First-principles data

At the optB86b-vdW on r2SCAN geometries level, Na impurity in trigonal W₂C [#162] (rich limits from the elemental reference phases or the onset of spontaneous vacancy formation, neglecting secondary compound phases) (remark: the same calculation in r2SCAN missed its lab check) shows an equilibrium activation energy Q for diffusion via W vacancies in the W-rich limit, measured from its lowest-energy site of 4.81 eV and an equilibrium activation energy for diffusion by the W vacancy mechanism, relative to its most stable site (C-rich limit) of 4.73 eV.